Relaxed structures from a DFT study of a Si vacancy near the interface of SiO2 on Si0.5Ge0.5(001) strained to Si

They can include metastable forms and reference structures, such as a clean host or a free molecule. Learned potentials proposed many of the starting structures, and made any amorphous part.

A periodic cell (Ge44H6O69Si88, charge -1, net moment 1 μB), relaxed in r2SCAN:
207
Lattice="10.8886 0 0 0 10.8886 0 0.5626 0.159 30.5215" pbc="T T T"
O 2.852 8.152 0.136
O 8.367 2.659 0.254
Si 4.391 4.137 0.644
Si 1.683 7.076 0.598
Si 3.923 9.312 0.633
Si 1.317 1.222 0.714
Si 7.272 1.534 0.773
Si 9.44 3.77 0.843
Si 7.495 7.34 0.762
Si 9.132 9.094 0.752
Si 2.793 5.386 1.875
Ge 5.611 8.222 1.939
Si 8.306 5.485 1.998
Ge 0.13 8.222 1.972
Si 2.804 10.865 2.017
Ge 5.71 2.788 2.061
Si 8.271 10.812 2.121
Ge 0.102 2.619 2.172
Ge 4.197 6.761 3.309
Ge 4.209 1.377 3.375
Si 1.526 4.068 3.396
Ge 9.703 6.781 3.435
Si 1.48 9.542 3.443
Si 7.014 4.152 3.478
Si 6.865 9.545 3.484
Ge 9.617 1.255 3.56
Si 2.878 2.759 4.801
Ge 5.55 5.433 4.833
Si 2.866 8.162 4.754
Si 8.287 8.182 4.795
Si 8.32 2.756 4.856
Ge 0.163 5.379 4.851
Ge 0.135 10.801 4.94
Ge 5.529 10.889 4.883
Ge 1.536 1.377 6.237
Si 4.191 4.086 6.239
Ge 1.559 6.79 6.218
Ge 6.965 6.816 6.236
Si 4.147 9.501 6.227
Ge 6.971 1.388 6.252
Si 9.655 4.059 6.266
Si 9.589 9.473 6.271
Ge 5.603 2.789 7.644
Si 8.294 5.4 7.636
Ge 11.003 8.136 7.621
Ge 5.567 8.203 7.65
Si 2.832 10.847 7.632
Ge 0.144 2.739 7.683
Si 2.862 5.406 7.662
Si 8.286 10.857 7.663
Ge 4.202 1.377 8.977
Si 1.466 9.498 9.001
Ge 9.629 1.345 9.095
Si 1.539 4.061 9.079
Si 6.987 4.095 9.087
Ge 4.198 6.799 9.081
Ge 9.635 6.752 9.058
Si 6.937 9.54 9.07
Si 2.819 8.228 10.431
Si 8.291 8.173 10.425
Ge 5.516 10.894 10.445
Si 2.889 2.695 10.45
Si 8.289 2.735 10.514
Ge 5.588 5.409 10.506
Ge 11.04 5.379 10.481
Ge 11.055 10.831 10.479
Si 9.614 9.484 11.831
Si 3.875 9.824 11.803
Ge 1.875 1.026 11.863
Ge 6.854 1.4 11.914
Si 4.21 4.031 11.884
Si 9.732 3.99 11.897
Ge 1.529 6.812 11.866
Ge 6.932 6.877 11.894
Si 2.91 5.416 13.242
Ge 5.397 8.432 13.188
Si 8.21 10.804 13.17
Ge 0.371 2.548 13.262
Si 8.345 5.405 13.29
Ge 11.04 8.221 13.27
Ge 5.414 2.683 13.46
Ge 9.636 1.217 14.491
Si 1.63 9.615 14.531
Ge 4.247 6.884 14.612
Si 1.648 4.043 14.659
Si 6.978 4.104 14.693
Ge 9.662 6.811 14.728
Si 6.865 9.58 14.676
Ge 3.871 1.178 14.821
Si 8.377 2.654 15.92
Si 10.981 10.704 15.861
Ge 11.143 5.386 16.041
Si 2.796 8.203 15.971
Ge 5.814 5.707 16.075
Si 8.242 8.241 16.05
Ge 5.581 10.944 16.186
Si 3.054 2.956 16.27
O 1.032 0.908 16.637
Si 10.052 3.645 17.204
Si 4.234 4.614 17.348
Si 9.438 9.751 17.339
Si 7.321 1.169 17.401
Si 1.836 6.588 17.368
Si 4.004 9.592 17.386
Si 0.764 2.053 17.74
O 2.256 2.701 17.756
Ge 6.946 7.17 17.759
O 3.085 5.664 17.906
O 8.433 10.942 17.898
H 3.077 10.527 18.091
H 9.591 4.07 18.535
O 5.052 4.03 18.639
O 6.84 2.033 18.711
O 1.101 7.191 18.696
O 9.976 8.947 18.677
Si 5.36 8.54 18.905
O 11.167 1.272 19.076
Si 6.34 3.416 19.381
Si 10.637 7.667 19.424
O 7.568 4.478 19.479
O 9.602 6.411 19.495
Si 8.015 6.04 19.655
O 5.972 9.824 19.771
O 4.795 7.51 20.073
Si 10.892 1.262 20.653
O 5.845 3.095 20.876
O 11.063 8.148 20.916
O 9.303 1.191 21.025
O 0.636 2.617 21.236
O 7.735 6.368 21.246
Si 5.64 10.402 21.247
O 4.641 0.782 21.293
O 0.678 10.796 21.256
O 3.249 2.966 21.515
Si 4.711 2.34 21.729
Si 4.577 7.668 21.669
O 1.589 4.97 21.926
Si 10.923 9.44 21.869
O 7.019 10.905 21.906
O 3.048 7.269 22.016
Si 8.585 0.241 22.132
Si 1.782 3.35 22.089
O 4.925 9.201 22.083
O 9.336 9.695 22.118
O 5.526 6.684 22.527
Si 7.029 6.123 22.684
Si 2.334 6.076 22.838
O 7.007 4.557 23.133
O 5.207 2.538 23.266
O 0.766 9.163 23.278
O 8.774 0.922 23.582
O 1.552 2.833 23.602
O 3.476 5.243 23.631
O 7.737 6.963 23.881
O 1.347 6.698 23.951
Si 6.218 3.502 24.088
H 2.03 3.243 24.331
Si 0.673 8.074 24.459
O 10.037 7.754 24.81
O 7.222 2.557 24.932
Si 8.101 1.2 25.012
O 5.363 4.365 25.165
Si 3.938 5.113 25.161
Si 8.594 7.218 25.225
O 7.186 10.805 25.443
O 2.774 4.193 25.828
O 4.051 6.566 25.844
O 1.395 8.648 25.77
O 8.73 5.81 26.035
O 9.319 1.438 26.05
O 7.951 8.36 26.19
O 5.433 8.832 26.218
Si 6.88 9.552 26.433
H 2.85 10.617 26.406
O 0.774 2.677 26.672
Si 4.548 7.662 26.928
Si 2.157 9.444 26.948
Si 2.05 3.558 27.126
Si 10.169 2.232 27.162
O 9.379 3.613 27.506
Si 8.984 5.19 27.51
O 3.253 8.397 27.569
O 3.135 2.615 27.859
O 5.296 4.166 27.926
O 6.916 10.166 27.939
O 5.425 6.846 28.031
O 1.636 4.778 28.089
O 1.087 9.944 28.058
O 10.198 6.039 28.201
O 5.404 1.461 28.251
O 7.615 5.352 28.348
O 10.366 1.187 28.392
Si 4.589 2.828 28.531
Si 6.03 5.456 28.61
Si 6.162 0.234 29.007
Si 0.593 5.531 29.064
Si 11.024 10.756 29.086
O 9.908 9.742 29.692
O 1.41 6.722 29.788
O 5.084 10.223 29.82
H 7.76 7.274 29.851
O 7.248 0.912 29.982
O 4.444 3.127 30.116
O 10.914 4.459 30.118
H 2.452 2.272 30.228
O 5.756 5.386 30.211
O 0.965 0.309 30.394

A periodic cell (Ge44H6O69Si88), relaxed in r2SCAN:
207
Lattice="10.8886 0 0 0 10.8886 0 0.5626 0.159 30.5215" pbc="T T T"
O 2.848 8.158 0.162
O 8.359 2.666 0.281
Si 1.678 7.081 0.617
Si 1.298 1.253 0.742
Si 4.39 4.147 0.654
Si 3.918 9.322 0.653
Si 7.263 1.54 0.793
Si 7.484 7.355 0.792
Si 9.127 9.111 0.775
Si 9.429 3.778 0.873
Si 2.786 5.391 1.898
Si 8.295 5.497 2.026
Ge 0.124 8.232 1.992
Ge 5.6 8.231 1.981
Si 2.79 10.88 2.031
Ge 5.703 2.799 2.079
Ge 0.07 2.623 2.23
Si 8.258 10.82 2.153
Ge 4.184 6.763 3.347
Ge 4.196 1.392 3.39
Si 1.512 4.09 3.432
Si 7.003 4.158 3.505
Ge 9.695 6.795 3.459
Si 1.471 9.554 3.461
Si 6.858 9.555 3.525
Ge 9.587 1.251 3.616
Si 2.861 2.764 4.824
Si 2.853 8.182 4.784
Si 8.291 8.19 4.833
Si 8.295 2.768 4.904
Ge 0.159 5.419 4.897
Ge 5.536 5.427 4.869
Ge 5.511 10.908 4.909
Ge 0.124 10.789 4.979
Ge 1.516 1.385 6.26
Ge 6.932 1.401 6.305
Si 4.16 4.087 6.276
Si 9.659 4.07 6.289
Ge 6.957 6.82 6.255
Ge 1.541 6.856 6.284
Si 4.129 9.524 6.256
Si 9.594 9.46 6.336
Ge 11.025 2.744 7.712
Ge 5.537 2.779 7.715
Si 2.835 5.431 7.681
Si 8.299 5.407 7.651
Ge 5.557 8.218 7.65
Si 2.799 10.861 7.672
Si 8.283 10.867 7.682
Ge 11.018 8.185 7.778
Ge 9.622 1.343 9.12
Ge 4.115 1.361 9.076
Si 1.523 4.085 9.103
Si 6.972 4.108 9.077
Ge 9.637 6.7 9.139
Ge 4.176 6.828 9.071
Si 6.94 9.538 9.063
Si 1.472 9.63 9.175
Si 8.314 8.194 10.428
Ge 5.514 10.867 10.435
Si 8.244 2.719 10.498
Si 2.863 2.796 10.529
Ge 5.627 5.468 10.462
Si 2.8 8.197 10.474
Ge 10.972 5.223 10.613
Ge 11.063 0.164 10.689
Si 4.268 4.127 11.849
Si 9.592 9.546 11.834
Si 4.135 9.569 11.828
Ge 6.847 1.362 11.876
Ge 1.505 6.737 11.861
Ge 7.029 6.821 11.88
Si 9.62 3.769 12.077
Ge 1.476 1.808 12.247
Si 2.943 5.421 13.241
Ge 10.934 8.123 13.18
Ge 5.575 8.269 13.217
Si 8.205 10.842 13.203
Si 8.347 5.353 13.3
Ge 2.849 10.956 13.348
Ge 5.551 2.808 13.369
Ge 9.646 1.593 14.1
Si 1.678 3.815 14.341
Si 1.391 9.478 14.525
Ge 4.222 6.899 14.631
Ge 9.672 6.73 14.716
Si 6.932 9.532 14.69
Si 6.974 4.178 14.755
Ge 4.246 1.378 14.864
Si 10.84 10.927 15.602
Ge 0.331 5.202 15.817
Si 8.381 2.661 15.857
Si 2.729 8.209 15.964
Si 3.025 2.979 16.142
Ge 5.779 5.755 16.104
Si 8.278 8.176 16.059
Ge 5.631 10.845 16.215
O 0.995 0.907 16.517
Si 10.065 3.632 17.141
Si 9.442 9.803 17.204
Si 4.231 4.579 17.314
Si 1.816 6.482 17.261
Si 7.345 1.168 17.363
Si 3.92 9.62 17.376
O 2.269 2.662 17.624
Si 0.766 2.03 17.666
Ge 6.899 7.213 17.761
O 3.065 5.605 17.859
O 8.425 10.921 17.866
H 3.033 10.611 18.046
H 9.655 4.191 18.441
O 10.169 9.036 18.472
O 5.026 3.942 18.587
O 1.02 7.036 18.564
O 6.899 2.055 18.66
Si 5.302 8.577 18.894
O 11.209 1.257 19.016
Si 6.355 3.419 19.34
Si 10.648 7.713 19.295
O 7.55 4.522 19.398
O 9.517 6.549 19.41
Si 7.969 6.087 19.637
O 5.927 9.868 19.72
O 4.762 7.543 20.06
Si 10.938 1.284 20.605
O 5.888 3.101 20.84
O 11.116 8.208 20.764
O 9.352 1.228 20.995
O 0.695 2.65 21.145
O 7.736 6.358 21.236
Si 5.646 10.437 21.216
O 0.723 10.825 21.219
O 4.647 0.813 21.267
O 3.289 3.027 21.463
Si 4.734 2.373 21.699
Si 4.579 7.698 21.67
Si 10.954 9.453 21.783
O 7.051 10.933 21.818
O 1.606 5.001 21.917
Si 1.814 3.38 22.042
O 3.057 7.298 22.036
O 9.362 9.705 22.007
Si 8.617 0.255 22.078
O 4.951 9.232 22.06
O 5.538 6.712 22.508
Si 7.035 6.137 22.686
Si 2.347 6.094 22.851
O 7.002 4.574 23.131
O 5.218 2.555 23.236
O 0.764 9.131 23.194
O 1.577 2.82 23.538
O 8.781 0.882 23.553
O 3.486 5.251 23.636
O 7.754 6.974 23.874
O 1.353 6.71 23.962
Si 6.224 3.506 24.08
H 2.022 3.225 24.289
Si 0.675 8.101 24.43
O 10.041 7.793 24.804
O 7.24 2.549 24.891
Si 8.114 1.19 24.986
O 5.363 4.347 25.168
Si 3.944 5.109 25.169
Si 8.606 7.236 25.226
O 7.192 10.808 25.441
O 1.407 8.73 25.709
O 2.772 4.199 25.838
O 4.07 6.565 25.844
O 9.334 1.447 26.017
O 8.755 5.831 26.038
O 7.947 8.367 26.191
O 5.429 8.844 26.234
Si 6.879 9.562 26.44
H 2.861 10.656 26.453
O 0.772 2.685 26.672
Si 4.539 7.669 26.932
Si 2.149 9.47 26.939
Si 10.163 2.239 27.148
Si 2.047 3.563 27.135
O 9.368 3.617 27.497
Si 8.98 5.198 27.512
O 3.226 8.395 27.549
O 3.128 2.62 27.877
O 5.286 4.174 27.939
O 6.917 10.18 27.945
O 1.06 9.938 28.05
O 1.626 4.775 28.108
O 5.403 6.858 28.05
O 10.189 6.032 28.232
O 5.398 1.466 28.274
O 7.603 5.37 28.338
O 10.346 1.19 28.378
Si 4.582 2.835 28.545
Si 6.021 5.467 28.616
Si 6.162 0.238 29.021
Si 0.588 5.527 29.088
Si 11.021 10.773 29.081
O 9.912 9.771 29.724
O 1.408 6.719 29.812
O 5.093 10.221 29.842
H 7.739 7.283 29.884
O 7.246 0.914 30.005
O 4.445 3.134 30.133
O 10.918 4.461 30.159
O 5.756 5.394 30.223
H 2.439 2.359 30.313
O 0.988 0.354 30.366

A periodic cell (Ge44H6O69Si88), relaxed in r2SCAN:
207
Lattice="10.8886 0 0 0 10.8886 0 0.5626 0.159 30.5215" pbc="T T T"
O 2.867 8.15 0.138
O 8.379 2.658 0.252
Si 4.403 4.131 0.637
Si 1.698 7.074 0.592
Si 3.936 9.312 0.629
Si 1.33 1.216 0.707
Si 9.144 9.09 0.745
Si 7.286 1.531 0.765
Si 9.454 3.768 0.837
Si 7.508 7.336 0.754
Si 2.806 5.383 1.868
Ge 5.626 8.219 1.931
Si 8.319 5.483 1.991
Ge 0.144 8.221 1.966
Si 2.818 10.862 2.013
Ge 5.724 2.784 2.054
Si 8.285 10.809 2.114
Ge 0.115 2.615 2.165
Ge 4.211 6.758 3.298
Ge 4.223 1.374 3.367
Si 1.538 4.066 3.387
Ge 9.717 6.78 3.425
Si 1.494 9.54 3.437
Si 7.026 4.149 3.469
Si 6.879 9.541 3.475
Ge 9.63 1.253 3.551
Si 2.884 8.159 4.743
Si 2.891 2.756 4.79
Si 8.333 2.755 4.845
Ge 0.175 5.378 4.839
Ge 5.562 5.431 4.822
Si 8.303 8.18 4.784
Ge 0.147 10.801 4.931
Ge 5.542 10.884 4.872
Ge 1.548 1.378 6.226
Ge 6.983 1.383 6.237
Si 4.202 4.083 6.226
Ge 1.573 6.788 6.204
Ge 6.981 6.812 6.22
Si 4.164 9.497 6.217
Si 9.665 4.062 6.252
Si 9.604 9.473 6.259
Ge 5.616 2.786 7.626
Si 2.874 5.404 7.648
Si 8.307 5.4 7.625
Ge 11.019 8.135 7.605
Ge 5.589 8.198 7.636
Si 2.844 10.845 7.615
Si 8.299 10.856 7.648
Ge 0.154 2.746 7.667
Ge 4.212 1.374 8.958
Ge 9.651 6.755 9.041
Si 1.482 9.497 8.985
Ge 9.635 1.355 9.071
Si 1.542 4.07 9.066
Si 6.995 4.091 9.069
Ge 4.217 6.792 9.058
Si 6.961 9.532 9.056
Si 2.895 2.696 10.422
Si 2.842 8.22 10.404
Si 8.318 8.172 10.418
Ge 11.057 10.838 10.444
Ge 5.537 10.891 10.415
Si 8.297 2.74 10.499
Ge 5.6 5.402 10.491
Ge 11.051 5.395 10.477
Ge 1.852 1.048 11.826
Si 9.637 9.502 11.818
Si 3.918 9.796 11.769
Ge 6.869 1.384 11.89
Si 4.199 4.031 11.86
Si 9.734 4.003 11.879
Ge 1.556 6.826 11.857
Ge 6.95 6.867 11.868
Ge 0.363 2.556 13.232
Si 2.918 5.416 13.236
Ge 5.421 8.412 13.161
Si 8.223 10.803 13.164
Si 8.357 5.415 13.273
Ge 11.122 8.298 13.251
Ge 5.401 2.658 13.407
Ge 9.643 1.225 14.477
Si 1.631 4.047 14.635
Ge 4.268 6.877 14.597
Si 1.72 9.709 14.601
Si 6.968 4.09 14.677
Ge 9.704 6.859 14.699
Si 6.88 9.559 14.655
Ge 3.889 1.178 14.922
Si 8.379 2.658 15.901
Si 10.989 10.75 15.881
Ge 11.14 5.399 16.014
Si 2.844 8.203 15.974
Si 8.256 8.237 16.042
Ge 5.832 5.707 16.061
Ge 5.594 10.879 16.2
Si 2.991 2.972 16.281
O 1.007 0.978 16.657
Si 10.022 3.689 17.193
Si 4.249 4.617 17.34
Si 1.827 6.589 17.347
Si 9.441 9.749 17.332
Si 7.324 1.185 17.387
Si 4.022 9.561 17.43
Si 0.723 2.108 17.774
O 2.219 2.763 17.773
Ge 6.968 7.16 17.762
O 3.085 5.664 17.861
O 8.423 10.942 17.864
H 3.084 10.52 18.088
H 9.534 4.143 18.5
O 5.052 4.029 18.627
O 6.834 2.04 18.692
O 1.098 7.195 18.67
O 9.978 8.948 18.665
Si 5.392 8.525 18.941
O 11.128 1.308 19.09
Si 6.336 3.416 19.386
Si 10.643 7.671 19.422
O 7.563 4.478 19.482
O 9.608 6.416 19.498
Si 8.025 6.034 19.672
O 6.003 9.812 19.791
O 4.831 7.487 20.091
Si 10.878 1.275 20.677
O 5.835 3.088 20.869
O 11.083 8.158 20.9
O 9.291 1.195 21.045
O 0.676 10.802 21.247
O 4.649 0.774 21.286
O 0.632 2.626 21.25
O 7.739 6.364 21.252
Si 5.65 10.396 21.267
O 3.245 2.951 21.517
Si 4.709 2.331 21.736
Si 4.59 7.656 21.69
O 1.597 4.968 21.933
Si 10.931 9.443 21.867
O 7.021 10.902 21.936
O 3.059 7.257 22.013
Si 1.785 3.349 22.105
O 4.925 9.195 22.088
O 9.341 9.686 22.104
Si 8.59 0.232 22.154
O 5.543 6.684 22.552
Si 7.045 6.115 22.701
Si 2.344 6.072 22.847
O 7.017 4.547 23.132
O 5.215 2.531 23.265
O 0.776 9.163 23.269
O 8.8 0.897 23.604
O 1.559 2.829 23.614
O 3.487 5.238 23.635
O 7.771 6.954 23.882
O 1.357 6.703 23.953
Si 6.229 3.492 24.091
H 2.033 3.235 24.348
Si 0.69 8.083 24.463
O 10.056 7.768 24.826
O 7.236 2.544 24.925
Si 8.112 1.188 25.027
O 5.375 4.356 25.166
Si 3.949 5.104 25.166
Si 8.617 7.215 25.234
O 7.191 10.796 25.449
O 2.784 4.179 25.826
O 1.428 8.667 25.757
O 4.059 6.555 25.852
O 8.754 5.805 26.037
O 9.323 1.431 26.07
O 7.959 8.35 26.195
O 5.441 8.822 26.217
Si 6.887 9.542 26.437
H 2.881 10.626 26.426
O 0.783 2.67 26.676
Si 4.556 7.655 26.932
Si 2.179 9.451 26.951
Si 2.06 3.55 27.127
Si 10.18 2.229 27.173
O 9.394 3.611 27.517
Si 8.998 5.188 27.514
O 3.263 8.393 27.574
O 3.146 2.609 27.863
O 5.306 4.164 27.927
O 6.924 10.154 27.944
O 5.434 6.844 28.038
O 1.649 4.776 28.086
O 1.098 9.943 28.055
O 5.419 1.459 28.247
O 10.208 6.039 28.21
O 7.626 5.352 28.348
O 10.382 1.189 28.407
Si 4.601 2.824 28.528
Si 6.042 5.453 28.609
Si 6.173 0.231 29.003
Si 0.608 5.529 29.061
Si 11.039 10.752 29.085
O 9.921 9.737 29.689
O 1.426 6.72 29.786
H 7.77 7.269 29.845
O 5.094 10.229 29.823
O 7.262 0.908 29.979
O 4.457 3.119 30.116
O 10.936 4.457 30.122
H 2.462 2.265 30.221
O 5.771 5.381 30.213
O 0.98 0.294 30.4

A periodic cell (Ge44H6O69Si88), relaxed in r2SCAN:
207
Lattice="10.8886 0 0 0 10.8886 0 0.5626 0.159 30.5215" pbc="T T T"
O 2.837 8.183 0.136
O 8.349 2.69 0.25
Si 4.38 4.156 0.643
Si 1.67 7.104 0.588
Si 3.91 9.344 0.622
Si 1.31 1.248 0.7
Si 9.121 9.122 0.75
Si 7.262 1.56 0.769
Si 9.425 3.803 0.829
Si 7.482 7.371 0.754
Si 2.781 5.416 1.867
Ge 5.6 8.256 1.927
Si 2.797 0.011 2.01
Si 8.292 5.516 1.987
Ge 0.119 8.251 1.97
Ge 5.7 2.813 2.061
Si 8.266 10.843 2.119
Ge 0.093 2.654 2.151
Ge 4.185 6.8 3.295
Ge 4.196 1.408 3.373
Si 1.51 4.101 3.384
Ge 9.687 6.81 3.427
Si 1.469 9.581 3.433
Ge 9.614 1.299 3.546
Si 7.001 4.187 3.469
Si 6.852 9.577 3.473
Si 2.856 8.201 4.742
Si 2.861 2.796 4.792
Si 8.312 2.794 4.842
Ge 0.147 5.409 4.843
Ge 5.537 5.474 4.818
Si 8.273 8.215 4.784
Ge 5.516 0.029 4.875
Ge 0.131 10.852 4.928
Ge 1.529 1.421 6.244
Ge 6.962 1.422 6.23
Si 4.174 4.131 6.218
Ge 1.541 6.832 6.198
Ge 6.947 6.853 6.229
Si 4.134 9.536 6.223
Si 9.577 9.525 6.239
Si 9.639 4.093 6.261
Ge 5.595 2.833 7.606
Si 8.284 5.443 7.627
Si 2.842 5.451 7.642
Ge 10.996 8.204 7.585
Si 2.835 10.892 7.639
Si 8.269 10.886 7.642
Ge 11.01 2.775 7.69
Ge 5.545 8.234 7.65
Ge 4.223 1.43 8.968
Ge 9.617 6.841 9.013
Si 1.455 9.543 8.993
Ge 9.604 1.359 9.087
Si 1.511 4.129 9.064
Si 6.963 4.13 9.059
Ge 4.163 6.835 9.08
Si 6.925 9.573 9.057
Ge 5.547 0.059 10.448
Si 2.877 2.749 10.406
Ge 11.038 5.52 10.442
Si 8.265 8.207 10.425
Si 2.801 8.284 10.441
Si 8.26 2.765 10.48
Ge 5.565 5.438 10.486
Ge 11.027 10.843 10.483
Ge 1.83 1.118 11.797
Si 9.683 4.12 11.76
Si 3.915 9.857 11.774
Si 4.17 4.079 11.864
Ge 1.519 6.897 11.926
Ge 6.891 6.901 11.885
Si 9.591 9.492 11.853
Ge 6.894 1.42 11.962
Ge 0.379 2.791 13.047
Si 8.237 5.331 13.238
Ge 5.385 8.48 13.184
Si 8.32 10.862 13.24
Si 2.914 5.482 13.252
Ge 5.332 2.677 13.422
Ge 10.861 8.129 13.353
Ge 9.92 1.343 14.36
Si 1.631 4.117 14.636
Ge 4.2 6.957 14.64
Si 6.915 4.048 14.7
Ge 9.526 6.631 14.746
Si 6.882 9.599 14.655
Ge 3.847 1.285 14.968
Si 1.215 0.436 15.164
Si 0.753 9.114 15.369
Si 8.483 2.636 15.804
Si 8.153 8.136 16.011
Ge 11.159 5.378 16.113
Ge 5.789 5.727 16.084
Si 2.721 8.114 16.161
Ge 5.607 10.898 16.234
Si 3.007 3.056 16.3
O 1.008 0.715 16.775
Si 9.68 9.488 17.055
Si 10.064 3.591 17.191
Si 7.581 1.077 17.279
Si 4.318 4.546 17.398
Si 3.986 9.592 17.448
O 8.834 10.871 17.482
Si 1.944 6.442 17.556
O 2.191 2.707 17.735
Si 0.736 1.975 17.755
Ge 6.929 7.142 17.805
O 3.187 5.52 18.107
H 3.122 10.572 18.164
O 5.244 3.763 18.488
H 9.606 3.989 18.53
O 10.163 8.818 18.478
O 7.19 1.907 18.656
O 1.191 7.002 18.88
Si 5.359 8.526 18.949
O 11.168 1.27 19.123
Si 6.528 3.242 19.319
Si 10.687 7.599 19.421
O 7.645 4.414 19.47
O 9.606 6.384 19.47
Si 8.035 5.986 19.663
O 5.998 9.805 19.794
O 4.773 7.504 20.099
Si 10.917 1.268 20.703
O 5.965 2.91 20.784
O 11.005 8.171 20.895
O 9.326 1.22 21.067
O 7.742 6.334 21.236
O 4.616 0.735 21.308
O 0.707 2.608 21.257
Si 5.654 10.387 21.276
O 0.684 10.789 21.288
O 3.34 3.013 21.412
Si 4.763 2.309 21.677
Si 4.581 7.655 21.703
O 1.631 4.959 21.934
Si 10.904 9.439 21.884
O 7.024 10.939 21.91
Si 1.884 3.345 22.066
O 3.048 7.283 22.055
O 4.97 9.177 22.117
O 9.321 9.709 22.129
Si 8.59 0.264 22.159
O 5.535 6.648 22.522
Si 7.044 6.106 22.686
Si 2.341 6.074 22.862
O 7.031 4.541 23.125
O 5.236 2.551 23.211
O 0.752 9.129 23.277
O 8.785 0.929 23.61
O 1.742 2.775 23.569
O 3.493 5.253 23.646
O 7.748 6.962 23.869
O 1.332 6.676 23.965
Si 6.227 3.495 24.078
H 2.175 3.209 24.31
Si 0.666 8.056 24.474
O 10.032 7.748 24.836
O 7.213 2.549 24.937
Si 8.1 1.201 25.035
O 5.372 4.354 25.155
Si 3.954 5.115 25.175
Si 8.583 7.215 25.231
O 7.184 10.804 25.449
O 2.785 4.197 25.834
O 1.399 8.644 25.77
O 4.071 6.565 25.861
O 8.702 5.804 26.035
O 9.311 1.444 26.076
O 7.931 8.354 26.191
O 5.42 8.849 26.23
Si 6.872 9.556 26.442
H 2.85 10.618 26.408
O 0.768 2.697 26.672
Si 4.546 7.673 26.943
Si 2.154 9.447 26.951
Si 2.047 3.572 27.128
Si 10.169 2.249 27.175
O 9.375 3.625 27.521
Si 8.974 5.2 27.513
O 3.243 8.397 27.579
O 3.129 2.629 27.867
O 5.286 4.193 27.931
O 6.914 10.178 27.946
O 1.635 4.798 28.088
O 5.429 6.872 28.051
O 1.079 9.951 28.056
O 5.409 1.488 28.247
O 10.194 6.061 28.183
O 10.378 1.211 28.409
O 7.614 5.367 28.366
Si 4.585 2.849 28.531
Si 6.029 5.476 28.619
Si 6.156 0.255 29.001
Si 0.586 5.558 29.05
Si 11.027 10.769 29.086
O 9.902 9.764 29.693
O 1.397 6.75 29.782
H 7.748 7.307 29.843
O 5.068 10.255 29.812
O 7.238 0.928 29.989
O 4.439 3.143 30.119
O 10.899 4.493 30.109
H 2.434 2.295 30.207
O 5.754 5.404 30.222
O 0.971 0.311 30.4
